At the DFT-PBEsol level, neutral antisite Fe on the Pt sublattice in Co4Fe3Pt (I4/mmm) (simulation box of 32 atoms) shows a maximum atomic displacement in the host lattice of 0.092 angstrom.
According to r2SCAN+SOC, Te on the Se site in MoS3SeTa (R3m) (substitution level 1/4) (remark: doubtful: it includes the strain energy of another functional's geometry) has a ΔE_sub of 0.76 eV.
According to rMS-RPBEl, neutral antisite Sn on the Al sublattice in Al2O4Sn (Ama2) (vs. pure elements, 42 atoms/cell) (remark: doubtful: it includes the strain energy of another functional's geometry) has a formation enthalpy of 5.72 eV.
At the r2SCAN+SOC level, a neutral Cl interstitial in TcCl3 (C2/m) (32-atom cell, Cl-rich) (remark: doubtful: it includes the strain energy of another functional's geometry) shows a formation enthalpy of 1.99 eV.
At the HISS level, a (010) slab of potassium manganese chloride (P2_1/m) (7.8 Å thick film) (remark: not the ground state) shows a net magnetization of 1.00 μ_B/atom.
At the HSE03 level, a (11-20) film of Zr4CSb2As (about 7 Å thick, with Bi for the outermost Sb) shows a density of states within about 0.2 eV of the Fermi energy of 0.551 states/eV per atom.
According to BLYP, a (100) slab of IrPtZnZr (I-4m2) (6.1 Å thick film) has a density of states within about 0.2 eV of the Fermi energy of 0.854 states/eV per atom.
At the EAM (force field) level, a (100) slab of AuPdPtTi (I-4m2) (7.9 Å thick film) shows a surface energy γ of 1.47 J/m².
According to DFT-PBEsol, a (100) slab of AuGe2Zr2 (P4/mbm) (6.8 Å thick film) has a workfunction of 3.46 eV.
At the BEEF-vdW level, the (0001) surface of EuOF (R-3m) (6.4 Å film) shows a net magnetization of 2.00 μ_B/atom.
At the optB88-vdW level, a neutral Sc monovacancy in Bi2FeSc3Zr3 (P-62m) (vs. pure elements, 27 atoms/cell) (remark: doubtful: it includes the strain energy of another functional's geometry) shows a formation enthalpy of 1.55 eV.
According to DFT-PBEsol, AsPRh (P2_1/c) has an electron band mass of 0.39 m_e.
At the DFT-r2SCAN level, Bi substituting for Nb in Li3LaNb4O12 (Im-3) (1 in 8) shows a ΔE_sub of 5.06 eV.
At the r2SCAN+D3(BJ) level, a neutral Sb monovacancy (site 3 of 4) in SSb4Se3Te2 (Cm) (vs. pure elements, 30 atoms/cell) shows a formation enthalpy of 1.71 eV.
At the DFT-r2SCAN level, Sc2In3AlN6 (P31m) (remark: doubtful) shows an extinction coefficient κ (λ = 589 nm) of 0.256.
At the HSE06+D3(BJ) level, Ag2Cl6Rh (R-3) shows a density of states within about 0.2 eV of the Fermi energy of 0.996 states/eV per atom.
According to DFT-PBEsol, Co8Mo (I4/mmm) (remark: without LO-TO splitting) has a highest-frequency Γ mode without LO–TO splitting of 286 cm-1.
According to rVV10, a neutral Se vacancy in CdHg2S2Se (C2) (24-atom cell, from the pure elements) has a formation enthalpy of 1.14 eV.
According to DFT (LDA), neutral antisite Zr on the Ge sublattice in Ge2SbZr5 (Fmmm) (simulation box of 32 atoms) has a density of states within about 0.4 eV of the Fermi energy of 0.820 states/eV per atom.
According to DFT-r2SCAN, CHf2Zn (R-3m) has a density of states within about 0.4 eV of the Fermi energy of 0.384 states/eV per atom.
At the DFT-PBEsol level, Co5Nb (Cmmm) shows an E_form of -0.07 eV/atom.
According to DFT-PBEsol, the (110) surface of LaAgZn2 (Fm-3m) (12.1 Å film) has a workfunction of 3.33 eV.
According to DFT-HSE06, a neutral Ti-on-Ta antisite in Ti5TaSb2 (P-4m2) (32-atom cell, from the pure elements) (remark: doubtful: it includes the strain energy of another functional's geometry) has a formation enthalpy of -0.29 eV.
According to r2SCAN+rVV10, the (010) surface of Y2IrNi (Amm2) (11.6 Å film) has a calculated band-gap energy of 0.00 eV.